Computed values

With r2SCAN on r2SCAN+rVV10 geometries, we obtain for a Mg atom (in C5H5Mg; bonded to 5 C, and to 2 O of the surface) of the adsorbed product of the step O-H* + MgCp2 → O-Mg(C5H5)* + CpH on (2×1)-reconstructed Ge(100) surface with one Ge–OH and one Ge–H per dimer, all Ge–OH on the same side of the row (coverage 0.78 per nm²) (remark: the product may have lower forms) a Bader charge of Mg (ground state) of 1.67 e, a Bader charge of Mg (with the core hole, counting its charge) of 2.20 e and an adsorbate's gain of Bader electrons with the core hole (which overstates the charge transfer) of 0.22.
With HSE06, we obtain for one Cl atom replacing one O atom in amorphous Ga-Zn oxide (Ga:Zn atomic ratio 5:1) (mean over sites) (remark: a learned potential made the glass; not checked against measurements; the sites that gave a value needn't be typical) a reaction energy of filling the O vacancy (negative if favourable) (from ½Cl2, charge +2 when empty and +1 when filled, Fermi level at the conduction band minimum) of -1.66 eV.
Calculations on a defect pair of Be replacing Ga and C replacing O in beta-gallium sesquioxide (charge +3, on the Ga site with 6 O at 1.94 to 2.07 Å and the O site with 4 Ga at 1.87 to 2.07 Å, atom: Be with 4 O at 1.56 to 1.82 Å and 2 Ga at 2.53 Å, part of the defect) with r2SCAN ΔSCF (remark: such values missed their lab check, which had only other elements) yield a core-level Be 1s binding-energy shift (relative to Be on Ga's site at charge -1) of 2.15 eV.
With r2SCAN with half a core hole, we obtain for an O atom (neighbours Zn at 1.97 Å (which has 4 O), Zn at 1.97 Å (5 O), In at 2.16 Å (5 O), In at 2.21 Å (5 O); 3.61 Å from the defect) at an O vacancy (charge +2; the missing O was bonded to 2 In and 2 Zn; nearest metals Zn at 2.1 Å, Zn at 2.3 Å, In at 2.4 Å, In at 2.4 Å and Zn at 2.8 Å) in a-In-Zn-O (cation ratio In:Zn = 1:2) (1 eV broadening, energy scale calibrated to ZnO's measured peak) (remark: not checked against measurements; a learned potential made the glass; includes a lasting rearrangement of the glass) a peak cross-section of the O K-edge absorption (1st of 2 peaks) of 1.13 Mb and a peak cross-section of the O K-edge absorption (2nd of 2 peaks) of 1.00 Mb.